Computed values

Compound	Symmetry	Case	Functional	Result
LaMgNi3B	P6/mmm	-	r2SCAN+rVV10	shear modulus G 53 GPa; Young's modulus E 138 GPa
Zr$_2$MnFe$_3$	#166	(20-25) facet	r2SCAN	γ$_{surf}$ 2.44 J m-2
CaNb$_8$O$_{14}$	#55	-	r2SCAN	shear modulus G 101 GPa; Young's modulus E 258 GPa
ErPdPb	#189	-	r2SCAN	V/N 22.1 A^3/atom
Ta$_4$WSi$_3$	#140	-	r2SCAN	density ρ 13.33 g/cc; E$_{compound}$ − E$_{competing}$ phases 17 meV atom⁻¹; cohesive energy 7.29 eV per atom; density of states at the Fermi energy 0.60 per eV per atom
Ba$_2$LuNbO$_6$	#225	-	HSE06	V/N 14.7 A^3/atom
NiCu$_3$	#221	interstitial Cl (Cl$_{\mathrm{i}}$)	BEEF-vdW	binding energy of a single interstitial Cl atom -3.24 eV; change in cell volume induced by one extra chlorine atom 27.8 Å³; net cell magnetic moment change ΔM for one added Cl atom 0.00 Bohr magnetons
Sc$_4$O$_3$	#139	spin-restricted	r2SCAN	V/N 12.8 A^3/atom
NaLa$_2$CuW$_4$O$_{16}$	#1	-	HSE06	formation energy per atom -2.43 eV per atom
Nb$_2$FeCo$_3$	#194	-	r2SCAN	computed band gap E$_g$ 0.00 eV
t-HfO$_2$	-	(101) facet	r2SCAN	γ$_{surf}$ 1.31 J m-2
Mn$_2$Al	#139	spin-restricted	r2SCAN+rVV10	formation energy per atom -0.01 eV per atom